DFT results

monoclinic VNbTaN3 [Pm, no. 6], +2.4% (100) biaxial strain
functional: DFT (r2SCAN)
longest Nb bond length in the first coordination shell: 2.256 angstrom
strain along the (100) plane normal: -1.182 %